According to TASK, oxygen-vacancy–nitrogen complex near the interface of an amorphous HfO2 film on amorphous InGaZn4O7 (1.8 Å into the amorphous InGaZn4O7 from interface 1) (remark: one site in one model; shallow levels aren't counted; the defect moves or rebonds away from this site; includes a wider rearrangement of the stack; a more oxidized form may be more stable) has a stable charge with the Fermi level at the VBM of amorphous InGaZn4O7 of 5 e.